First-principles data

Cu2WS2Se2 (Fmm2, orthorhombic), at 6 GPa | HSEsol | calculated energy gap 1.0 eV
InGa2P2As (P3m1, trigonal) | r²SCAN | calculated direct gap Eg,dir 1.186 eV